Computed values

An O atom (bonded to 1 Ga and 3 Zn; 3.25 Å from the defect) at an O vacancy holding one H (charge +1; as H on metal; the missing O was bonded to 3 In; nearest metals In at 2.1 Å, In at 2.2 Å, In at 2.6 Å, Ga at 2.7 Å and Ga at 3.2 Å) in amorphous In-Ga-Zn oxide (In:Ga:Zn = 2:1:3) was studied in HSE06 on r²SCAN geometries (remark: such values missed their lab check; a learned potential made the glass; the sign means little, as η is near 1), where its quadrupole coupling C_Q of ¹⁷O equals 1.40 MHz.